Computed values

InGa2AsSb2 (Cm) / PBEsol / elastic Debye temperature 246.8 K
intermetallic Li2PtAl (F-43m), (110) surface plane, 8.5 Å thin film / PBEsol / density of states within about 0.2 eV of the Fermi level 0.352 states/eV per atom
Y25Sb5Se19Cl (C2) / mBEEF / density of states within about 0.4 eV of the Fermi level 0.477 states/eV per atom
TiS2 (I41/amd), Au substituting for Ti, 1 in 8 / vdW-DF-C09 / theoretical gap between filled and empty levels 0.000 eV
La3Zn2Sn2 (Immm), (100) surface, 8.9 Å film / optPBE-vdW / theoretical band gap 0.00 eV
Mg2InBi (Pmmn), (100) surface, 10.6 Å film / vdW-DF3-opt1 (remark: doubtful: it includes the strain energy of another functional's geometry) / surface energy 0.41 J/m2
Cs2K2Na4Te3Se (Pm) / MACE-MPA-0 (machine-learned potential) / formation energy -1.04 eV/atom
intermetallic SrPdAl3 (I4mm) / r2SCAN / lattice constant a 4.354 Å / lattice constant c 11.02 Å / density 4.371 g/cm³ / mean distance to the nearest neighbour 2.691 Å / shortest distance between two atoms 2.541 Å
K2SBr3Cl3 (Fmm2) / r2SCAN / volume 28.2 Å³/atom
V11Co (Immm), (001) surface, 12.3 Å film / r²SCAN+rVV10 / work function 4.91 eV
AuSiAs (P1) / HSE06 / theoretical widest gap near the Fermi level 0.825 eV / theoretical gap between filled and empty levels 0.825 eV
Cs2OsO2Cl4 (I4/mmm), (100) surface plane, 14.4 Å thin film / r2SCAN / ionization potential 6.12 eV